* bond-breaking step CH₃OH* → CH₂OH* + hydrogen adatom on ruthenium (0001) with a preadsorbed CO density of 9.8 nm⁻², surface cell area 1.02 nm²: harmonic transition-state theory on rev-vdW-DF2 (remark: this method missed its lab check on clean surfaces' barriers; any barrier to entering the layer is left out) log10 of the reaction probability per collision from the gas (300 °C, if the layer doesn't block it) -4.8